MnAg4Au3 (#12)
functional: r2SCAN
mean Bader charge on manganese atoms: 0.81 e
mean Bader charge on silver atoms: 0.03 e
mean Bader charge on gold atoms: -0.32 e

Ca6VN5 (#193)
functional: r2SCAN
mean Bader charge on calcium atoms: 1.42 e
mean Bader charge on vanadium atoms: 1.04 e
mean Bader charge on nitrogen atoms: -1.91 e

Er(SeO3)F (#14)
functional: r2SCAN
mean Bader charge on erbium atoms: 2.32 e
mean Bader charge on selenium atoms: 2.12 e
mean Bader charge on oxygen atoms: -1.21 e
mean Bader charge on fluorine atoms: -0.80 e

La3Co3Sb (#11)
functional: r2SCAN
mean Bader charge on lanthanum atoms: 1.23 e
mean Bader charge on cobalt atoms: -0.66 e
mean Bader charge on antimony atoms: -1.74 e

SrAl2TeO6 (#15)
functional: r2SCAN
mean Bader charge on strontium atoms: 1.65 e
mean Bader charge on aluminum atoms: 2.56 e
mean Bader charge on tellurium atoms: 2.45 e
mean Bader charge on oxygen atoms: -1.54 e

MgNiMnO(PO4)2 (Pnma)
functional: r²SCAN+U
mean Bader charge on magnesium atoms: 1.80 e
mean Bader charge on nickel atoms: 1.42 e
mean Bader charge on manganese atoms: 2.05 e
mean Bader charge on phosphorus atoms: 3.88 e
mean Bader charge on oxygen atoms: -1.45 e

La2FeGa10 (#139)
functional: r2SCAN
mean Bader charge on lanthanum atoms: 1.45 e
mean Bader charge on iron atoms: -0.12 e
mean Bader charge on gallium atoms: -0.28 e

Mn2Ga5 (#127)
functional: r2SCAN
mean Bader charge on manganese atoms: 0.30 e
mean Bader charge on gallium atoms: -0.12 e

SrZrRh (#129)
functional: r2SCAN
mean Bader charge on strontium atoms: 1.22 e
mean Bader charge on zirconium atoms: 1.24 e
mean Bader charge on rhodium atoms: -2.46 e

C18H14N4O3 (#2)
functional: r²SCAN+rVV10
mean Bader charge on carbon atoms: 0.23 e
mean Bader charge on hydrogen atoms: 0.17 e
mean Bader charge on oxygen atoms: -0.88 e
mean Bader charge on nitrogen atoms: -0.97 e

alpha-BiB3O6 (C2)
functional: r2SCAN
mean Bader charge on bismuth atoms: 2.07 e
mean Bader charge on boron atoms: 2.43 e
mean Bader charge on oxygen atoms: -1.56 e

La3Cu3Ga2 (Cmcm)
functional: r2SCAN
mean Bader charge on lanthanum atoms: 1.28 e
mean Bader charge on copper atoms: -0.81 e
mean Bader charge on gallium atoms: -0.70 e